DFT results

monoclinic ZrO2 (P21/c), pair made of a F-on-O substitution and a F-on-O substitution (FO–FO), defect charge +1, S = 1/2, O positions (3 × Zr, d_avg = 2.09 Å) and (3 × Zr, d_avg = 2.09 Å), ~C1 point symmetry; DD-PBE0 on HSE06 geometries; total spin population on the F atoms: 0.06 electrons; total spin population on the O atoms: 0.25 electrons; total spin population on the Zr atoms: 0.69 electrons